Computed values

formula, case, functional, remark, result
gaseous Nb(NtBu)F3⁻, "doublet, anion of: (tert-butylimido)trifluoroniobium", ωB97X-D3(BJ), -, lowest Hirshfeld spin population on one F atom 0.03; highest Hirshfeld spin population on one F atom 0.04
"gaseous 1,3,5-C6H3F3⁻", "doublet, anion of: 1,3,5-trifluorobenzene", ωB97X-D3(BJ), the ion is at best metastable, lowest Hirshfeld spin population on one F atom 0.01; highest Hirshfeld spin population on one F atom 0.08; lowest Hirshfeld spin population on one C atom that bears no H 0.04; highest Hirshfeld spin population on one C atom that bears no H 0.45; lowest Hirshfeld spin population on one CH group 0.1; highest Hirshfeld spin population on one CH group 0.17
gaseous Ta(NtBu)F3⁻, "doublet, anion of: (tert-butylimido)trifluorotantalum", ωB97X-D3(BJ), -, lowest Hirshfeld spin population on one F atom 0.03; highest Hirshfeld spin population on one F atom 0.04
gaseous MoMeF4, name: tetrafluoro(methyl)molybdenum, ωB97X-D3(BJ), -, lowest Hirshfeld spin population on one F atom 0.00; highest Hirshfeld spin population on one F atom 0.08